bare Ge(100) in the p(2×2) buckled-dimer reconstruction, surface Ge atom (bonded to 3 Ge, and to C of the adsorbate; 0.5 Å below the adsorbate-free surface's top heavy atom) beside intact adsorbed MgCp2, 0.78 nm⁻² coverage
functional: r²SCAN+rVV10
remark: partly dissociated, with a bond stretched by over 18%
shortest Ge–Ge bond: 2.48 Å
upper end of the Ge–Ge bond-length range: 2.49 Å
Ge–C(ads) bond length: 2.13 Å